| Formula | System | Method | Remark | E<sub>elec</sub>(products) − E<sub>elec</sub>(reactants) [eV] | Free energy of reaction, ΔG<sub>r</sub>, at 200 °C and a partial pressure of 1 bar for each gas [eV] | Free energy of reaction, ΔG<sub>r</sub>, at 300 °C and a partial pressure of 1 bar for each gas [eV] | Free energy of reaction, ΔG<sub>r</sub>, at 400 °C and a partial pressure of 1 bar for each gas [eV] |
|---|---|---|---|---|---|---|---|
| the reaction Cu(hfac)(cod)(g) + 3 Al(CH3)3(g) → CuAl2(s) + Al(hfac)(CH3)2(g) + cod(g) + 7/3 CH3CCH(g) + 35/6 H2(g) | cod: 1,5-cyclooctadiene, hfac: hexafluoroacetylacetonate | rev-vdW-DF2 | this method missed its lab check, putting depositions too far uphill | 4.15 | 0.05 | -0.61 | -1.27 |